DFT results

Within r²SCAN, Hf6Zn5In [Immm] is found to have an unscreened Drude ħω_p of 3.11 eV, an unscreened plasma energy (minimum over polarisation directions) of 2.93 eV, a lowest plasmon frequency of 15.17 eV, a −Re(ε)/Im(ε) at a wavelength of 633 nm of 0.00, an absorptance averaged over the solar spectrum in the opaque limit of 43 % and a visible transmittance T_vis at a film thickness of 10 nm of 25 %.
Within r²SCAN, rhombohedral Zr4ScSe8 [R-3m] is found to have an unscreened Drude ħω_p of 3.39 eV, an unscreened plasma energy (minimum over polarisation directions) of 2.28 eV, a lowest plasmon frequency of 1.27 eV, a spectral width of the transmission window above the plasmon of 0.00 eV, an absorptance averaged over the solar spectrum in the opaque limit of 64 % and a visible transmittance T_vis at a film thickness of 10 nm of 40 %.
FeNi2Zn [Pmmm] was studied in r²SCAN, where its unscreened Drude ħω_p equals 6.62 eV, its unscreened plasma energy (minimum over polarisation directions) equals 5.88 eV, its lowest plasmon frequency equals 11.74 eV, its −Re(ε)/Im(ε) at a wavelength of 633 nm equals 0.24, its absorptance averaged over the solar spectrum in the opaque limit equals 34 % and its visible transmittance T_vis at a film thickness of 10 nm equals 22 %.
Within r²SCAN, tetragonal ZnNbSc2 [P4/mmm] is found to have an unscreened Drude ħω_p of 3.92 eV, an unscreened plasma energy (minimum over polarisation directions) of 3.31 eV, a lowest plasmon frequency of 15.06 eV, a −Re(ε)/Im(ε) at a wavelength of 633 nm of 0.08, an absorptance averaged over the solar spectrum in the opaque limit of 40 % and a visible transmittance T_vis at a film thickness of 10 nm of 28 %.
Within r²SCAN, orthorhombic Cu5Ni6As [Immm] is found to have an unscreened Drude ħω_p of 4.64 eV, an unscreened plasma energy (minimum over polarisation directions) of 3.94 eV, a −Re(ε)/Im(ε) at a wavelength of 633 nm of 0.46, an absorptance averaged over the solar spectrum in the opaque limit of 35 %, a visible transmittance T_vis at a film thickness of 10 nm of 27 % and a hyperbolic bandwidth of 0.00 eV.
tetragonal Zn4IrRh5 [P4/mmm] was studied in r²SCAN, where its unscreened Drude ħω_p equals 5.07 eV, its unscreened plasma energy (minimum over polarisation directions) equals 3.18 eV, its lowest plasmon frequency equals 19.36 eV, its −Re(ε)/Im(ε) at a wavelength of 633 nm equals 0.47, its absorptance averaged over the solar spectrum in the opaque limit equals 30 % and its visible transmittance T_vis at a film thickness of 10 nm equals 22 %.
Within r²SCAN, tetragonal Cu2Sc2Sb [P4/mbm] is found to have an unscreened Drude ħω_p of 3.05 eV, an unscreened plasma energy (minimum over polarisation directions) of 2.36 eV, a lowest plasmon frequency of 14.82 eV, an absorptance averaged over the solar spectrum in the opaque limit of 44 %, a visible transmittance T_vis at a film thickness of 10 nm of 23 % and a hyperbolic bandwidth of 0.00 eV.
Within r2SCAN+rVV10, PrTe2Se [Cmcm] is found to have an unscreened Drude ħω_p of 6.42 eV, an unscreened plasma energy (minimum over polarisation directions) of 0.35 eV, a lowest plasmon frequency of 2.94 eV, a spectral width of the transmission window above the plasmon of 0.00 eV, a −Re(ε)/Im(ε) at a wavelength of 633 nm of 1.6 and an absorptance averaged over the solar spectrum in the opaque limit of 40 %.
orthorhombic Ni2YLa2 [Cmmm] was studied in r²SCAN, where its unscreened Drude ħω_p equals 3.14 eV, its unscreened plasma energy (minimum over polarisation directions) equals 2.29 eV, its lowest plasmon frequency equals 11.50 eV, its −Re(ε)/Im(ε) at a wavelength of 633 nm equals 0.21, its absorptance averaged over the solar spectrum in the opaque limit equals 38 % and its visible transmittance T_vis at a film thickness of 10 nm equals 22 %.
orthorhombic La3As2S [Immm] was studied in r2SCAN+rVV10, where its unscreened Drude ħω_p equals 3.70 eV, its unscreened plasma energy (minimum over polarisation directions) equals 3.63 eV, its lowest plasmon frequency equals 1.22 eV, its spectral width of the transmission window above the plasmon equals 0.43 eV, its absorptance averaged over the solar spectrum in the opaque limit equals 64 % and its visible transmittance T_vis at a film thickness of 10 nm equals 53 %.
rhombohedral AlZn8Ca3 [R3m] was studied in r²SCAN, where its unscreened Drude ħω_p equals 4.50 eV, its lowest plasmon frequency equals 11.94 eV, its −Re(ε)/Im(ε) at a wavelength of 633 nm equals 0.92, its absorptance averaged over the solar spectrum in the opaque limit equals 22 %, its visible transmittance T_vis at a film thickness of 10 nm equals 18 % and its hyperbolic bandwidth equals 0.00 eV.
Within r²SCAN, tetragonal In2RhNi [P4/mmm] is found to have an unscreened Drude ħω_p of 5.79 eV, an unscreened plasma energy (minimum over polarisation directions) of 4.50 eV, a lowest plasmon frequency of 12.10 eV, a −Re(ε)/Im(ε) at a wavelength of 633 nm of 0.12, an absorptance averaged over the solar spectrum in the opaque limit of 43 % and a visible transmittance T_vis at a film thickness of 10 nm of 39 %.
cubic Au6Ca2Si [Fm-3m] was studied in r²SCAN, where its unscreened Drude ħω_p equals 6.40 eV, its lowest plasmon frequency equals 10.81 eV, its −Re(ε)/Im(ε) at a wavelength of 633 nm equals 0.71, its absorptance averaged over the solar spectrum in the opaque limit equals 25 %, its visible transmittance T_vis at a film thickness of 10 nm equals 28 % and its mean interband ε″ (800–2500 nm) equals 33.
tetragonal Ga2Cu4MnMg [P4/mmm] was studied in r²SCAN, where its unscreened Drude ħω_p equals 6.39 eV, its unscreened plasma energy (minimum over polarisation directions) equals 5.85 eV, its lowest plasmon frequency equals 14.23 eV, its −Re(ε)/Im(ε) at a wavelength of 633 nm equals 0.17, its absorptance averaged over the solar spectrum in the opaque limit equals 36 % and its visible transmittance T_vis at a film thickness of 10 nm equals 29 %.
Within r²SCAN, orthorhombic Ga8Rh2Ni3 [Cmmm] is found to have an unscreened Drude ħω_p of 4.77 eV, an unscreened plasma energy (minimum over polarisation directions) of 4.13 eV, a lowest plasmon frequency of 15.22 eV, a −Re(ε)/Im(ε) at a wavelength of 633 nm of 0.66, an absorptance averaged over the solar spectrum in the opaque limit of 33 % and a visible transmittance T_vis at a film thickness of 10 nm of 38 %.
Within r²SCAN, tetragonal Ga2ZnAg [P4/mmm] is found to have an unscreened Drude ħω_p of 10.06 eV, an unscreened plasma energy (minimum over polarisation directions) of 9.58 eV, a lowest plasmon frequency of 13.43 eV, a −Re(ε)/Im(ε) at a wavelength of 633 nm of 1.3, an absorptance averaged over the solar spectrum in the opaque limit of 14 % and a visible transmittance T_vis at a film thickness of 10 nm of 14 %.